crystal  space group  case  method  remark  formation energy [eV]
ScZr<sub>2</sub>Zn<sub>3</sub>  P4/mmm, #123  neutral Zn-site vacancy (V<sub>Zn</sub>) (next to 4 Sc and 4 Zr), 24-atom simulation cell, with respect to the elemental phases  mBEEF  doubtful: it includes the strain energy of another functional's geometry  1.90